Calculations on Rb4Al5In (Imm2) with OFR2 (remark: doubtful: the gap is so narrow that the bands may be crossed or inverted) yield a calculated band gap of 0.09 eV.
With HSE, we obtain for tetragonal SrCrO2 (P4/mmm, no. 123) (under biaxial strain of +2% in the (100) plane) a calculated band gap of 2.03 eV.